Simulation summary

| crystal | symmetry | functional | remark | result |
|---|---|---|---|---|
| Ag2O5Si2 | Pbcn | r2SCAN meta-GGA | - | number of 4d electrons per silver atom in filled states 9.9; normalized first moment of the occupied Ag 4d projected density of states about the VBM -1.78 eV; number of 3p electrons per silicon atom in filled states 0.9; normalized first moment of the occupied Si 3p projected density of states about the VBM -5.81 eV; number of 2p electrons per oxygen atom in filled states 5.2; normalized first moment of the occupied O 2p projected density of states about the VBM -3.98 eV |
| NaBCl4 | I-42m | r2SCAN meta-GGA | - | average Bader volume per Na atom 10.4 Å^3; average Bader volume per B atom 2.5 Å^3; average Bader volume per Cl atom 31.7 Å^3 |
| Y2MgAu4Si3 (yttrium magnesium gold silicide) | P-4m2 | r2SCAN meta-GGA | - | mean Bader charge on yttrium atoms 1.79 e; mean Bader charge on magnesium atoms 1.60 e; mean Bader charge on gold atoms -1.42 e; mean Bader charge on silicon atoms 0.17 e |
| EuLuCuS3 (europium lutetium copper sulfide) | Cmcm | r2SCAN meta-GGA | - | number of 3d electrons per copper atom in filled states 9.7; normalized first moment of the occupied Cu 3d projected density of states about the VBM -3.34 eV; number of 3p electrons per sulfur atom in filled states 4.7; normalized first moment of the occupied S 3p projected density of states about the VBM -4.44 eV |
| KScCrBr6 (potassium scandium chromium bromide) | C2/c | r²SCAN+U+rVV10 | - | hole effective mass at 4 degrees from the crystallographic a direction 17 m_e; effective hole mass parallel to b 26 m_e |
| V4ZnGaN2 (vanadium zinc gallium nitride) | P-6m2 | r2SCAN meta-GGA | - | net magnetic moment μ 0.00 μB/atom |
| Sr2As2O7 | C2/m | r2SCAN meta-GGA | - | average Bader volume per Sr atom 18.0 Å^3; average Bader volume per As atom 7.8 Å^3; average Bader volume per O atom 18.1 Å^3 |
| BaSrH3Br | P3m1 | r2SCAN meta-GGA | - | in-plane (ab) hole effective mass 0.31 m_e; effective mass of holes in the c direction 15 m_e |
| La-Au-Zn compound La6AuZn2 | Fmmm | r2SCAN meta-GGA | - | mean Bader charge on lanthanum atoms 0.73 e; mean Bader charge on gold atoms -1.83 e; mean Bader charge on zinc atoms -1.27 e |
| Dy2F2OSe | P63/m | r2SCAN meta-GGA | 4f levels left out | linear pressure coefficient of E_g -5.4 meV/GPa; calculated slope of E_g versus the natural logarithm of volume 0.54 eV; calculated dE_g^dir/d ln V 0.62 eV; inverse volume compressibility 100 GPa |
| VMo2B2 (vanadium molybdenum boride) | P4/mbm | r2SCAN meta-GGA | - | vanadium 3d density of states at the Fermi energy per eV per vanadium atom 1.20; molybdenum 4d density of states at the Fermi energy per eV per molybdenum atom 0.50; boron 2p density of states at the Fermi energy per eV per boron atom 0.088 |
| Y4Ni3Ge8 (yttrium nickel germanide) | Pmm2 | r2SCAN meta-GGA | - | number of 4d electrons per yttrium atom in filled states 2.2; centroid of the occupied Y 4d PDOS (E_F = 0) -2.79 eV; number of 3d electrons per nickel atom in filled states 8.9; centroid of the occupied Ni 3d PDOS (E_F = 0) -2.46 eV; number of 4s electrons per germanium atom in filled states 1.4; centroid of the occupied Ge 4s PDOS (E_F = 0) -9.06 eV |
| BaPtS3 (barium platinum sulfide) | P63/mmc | r2SCAN meta-GGA | - | linear pressure coefficient of E_g -46.1 meV/GPa; calculated slope of E_g versus the natural logarithm of volume 2.20 eV; calculated dE_g^dir/d ln V 2.60 eV; inverse volume compressibility 47.6 GPa |
| Sr-Ca-Ni compound Sr2Ca5Ni2 | Cmce | r2SCAN meta-GGA | - | nearest-neighbour Ni–Ni distance 2.34 Å; Ca–Ni nearest-neighbor distance 2.95 Å; nearest-neighbour Sr–Sr distance 3.96 Å |
| CsSrSmCl6 (cesium strontium samarium chloride) | P-31c | HSE06 hybrid DFT | 4f levels left out | calculated energy band gap 6.80 eV |
| Ni-Pd compound Ni8Pd | I4/mmm | r2SCAN meta-GGA | - | logarithmic volume derivative of the magnetic moment 0.50; inverse volume compressibility 216 GPa |
| Ag2SnF6 (silver tin fluoride) | P42/mnm | r2SCAN meta-GGA | - | n-type DOS effective mass 0.51 m_e; 300 K effective density of conduction-band states N_C 9.1e+18 per cm³; energy separation between the two lowest conduction bands 1.38 eV; effective mass of holes 6.0 m_e; m_dh* 17 m_e; valence band effective density of states N_v at 300 K 1.8e+21 per cm³ |
| Y-Ni-Ga compound Y2NiGa12 | P4/nbm | r2SCAN meta-GGA | - | mean Bader charge on yttrium atoms 1.63 e; mean Bader charge on nickel atoms -0.59 e; mean Bader charge on gallium atoms -0.22 e |
| Li-Ca-Zn compound Li3CaZn8 | P3m1 | r2SCAN meta-GGA | - | calculated energy band gap 0.00 eV |
| Ca-Zn-Ga compound CaZnGa6 | P4/mmm | r2SCAN meta-GGA | - | formation enthalpy -0.26 eV atom⁻¹ |
| LuRu4B4 (lutetium ruthenium boride) | I41/acd | r2SCAN meta-GGA | - | nearest-neighbour B–B distance 1.79 Å; Ru–B nearest-neighbor distance 2.12 Å; Lu–Ru nearest-neighbor distance 2.88 Å |
| Cl2FKMn | P4/mmm | r²SCAN+U | - | net magnetic moment μ 0.00 μB/atom |
| Ag5SnSe5 (silver tin selenide) | C2/m | r2SCAN meta-GGA | - | number of 4d electrons per silver atom in filled states 9.8; centroid of the occupied Ag 4d PDOS (E_F = 0) -4.04 eV; number of 5s electrons per tin atom in filled states 1.5; centroid of the occupied Sn 5s PDOS (E_F = 0) -7.31 eV; number of 5p electrons per tin atom in filled states 2.0; number of 4p electrons per selenium atom in filled states 4.7 |
| Li2CoSnO4 (lithium cobalt tin oxide) | C2 | r²SCAN+U | - | ΔE to next VB (same spin) 0.09 eV |